Computed values

SCAN run on rocksalt lithium chloride finished: bulk modulus B0 = 36 GPa [measured: bulk modulus 29.8 GPa]
r²SCAN run on tetragonal La2Ir4Sb3As (No. 115) finished: bulk modulus B0 = 146 GPa